wurtzite GaN (P63mc), Cu on Ga's site, charge -1, spin 1/2, about Cs symmetry, nucleus: Cu with 4 N at 1.96 to 2.05 Å, part of the defect and with the most spin / DD-PBE0 on HSE06 geometries (remark: transition-metal guests' couplings missed their lab check; much of the isotropic part may be the PAW potential's error; the orbital term is left out, and may be large) / A_iso(⁶³Cu) -193 MHz
low quartz (SiO2), Cu substitutional on Si, charge +1, spin 2, about C2 symmetry, nucleus: Cu with 4 O at 1.74 to 1.99 Å, part of the defect and with the most spin / PBEsol on HSE06 geometries (remark: transition-metal guests' couplings missed their lab check; a lower, rearranged state exists; much of the isotropic part may be the PAW potential's error; the orbital term is left out, and may be large) / A_iso(⁶³Cu) -70.4 MHz
C (Fd-3m, no. 227), Cu on a lattice site, charge +1, spin 1, about C3v symmetry, nucleus: Cu with 7 C at 1.79 to 2.48 Å, part of the defect and with the most spin / r²SCAN on HSE06 geometries (remark: transition-metal guests' couplings missed their lab check; much of the isotropic part may be the PAW potential's error; the orbital term is left out, and may be large) / A_iso(⁶³Cu) -96.0 MHz
zincblende SiGe, Cu interstitial, an ordered alloy, charge 0, spin 1/2, about Td symmetry, nucleus: Cu with 4 Si at 2.45 Å and 6 Ge at 2.80 to 2.81 Å, part of the defect and with the most spin / DD-PBE0 on HSE06 geometries (remark: transition-metal guests' couplings missed their lab check; probably depends on the cell's size) / A_iso(⁶³Cu) 1707 MHz / axial hyperfine parameter b of copper-63 (A∥ = a_iso + 2b) 0.00 MHz
ZnO, Cu substitutional on Zn neighboring a Zn monovacancy, charge 0, spin 3/2, about C1 symmetry, nucleus: Cu with 4 O at 1.82 to 1.94 Å, part of the defect and with the most spin / PBEsol on HSE06 geometries (remark: transition-metal guests' couplings missed their lab check; another electronic state than HSE06's; sensitive to the k-mesh; much of the isotropic part may be the PAW potential's error; rough, as it's sensitive to the k-mesh; the orbital term is left out, and may be large) / A_iso(⁶³Cu) -93.2 MHz
Si2N2O (Cmc21), Cu on Si's site, charge 0, spin 3/2, about C1 symmetry, nucleus: Cu with 1 O at 1.81 Å and 3 N at 1.87 to 1.89 Å, part of the defect and with the most spin / r²SCAN on HSE06 geometries (remark: transition-metal guests' couplings missed their lab check; much of the isotropic part may be the PAW potential's error; the orbital term is left out, and may be large) / A_iso(⁶³Cu) -156 MHz
m-ZrO2, Cu substitutional on Zr, charge +1, spin 1, about C1 symmetry, nucleus: Cu with 4 O at 1.80 to 1.84 Å, part of the defect, 1.84 Å from the atom with the most spin / HSE06 (remark: transition-metal guests' couplings missed their lab check; a lower, rearranged state exists) / A_iso(⁶³Cu) -49.5 MHz / axial hyperfine parameter b of copper-63 (A∥ = a_iso + 2b) 8.78 MHz
4H-SiC, Cu substitutional on Si, 4H polytype, charge -2, spin 1/2, on the hexagonal site of Si, about Cs symmetry, nucleus: Cu with 4 C at 2.01 to 2.05 Å, part of the defect and with the most spin / r²SCAN on HSE06 geometries (remark: transition-metal guests' couplings missed their lab check; much of the isotropic part may be the PAW potential's error; the orbital term is left out, and may be large) / A_iso(⁶³Cu) -114 MHz
corundum (Al2O3), Cu substitutional on Al, charge +1, spin 1/2, about C1 symmetry, nucleus: Cu with 6 O at 1.86 to 1.99 Å, part of the defect and with the most spin / HSE06 (remark: transition-metal guests' couplings missed their lab check; much of the isotropic part may be the PAW potential's error; the orbital term is left out, and may be large) / A_iso(⁶³Cu) -314 MHz